[r2SCAN] (100)-oriented CrRh2Te4 surface (C2/m), terminated by half a layer of Cr, with 2 Te beneath: directionally averaged tensile surface stress = 0.6 N/m
[HSE06] Ba3Y2Cu2PtO10 (C2/m), (001) surface, ending in half a plane of O over Cu, from the bulk band edges: VBM depth below vacuum = 6.09 eV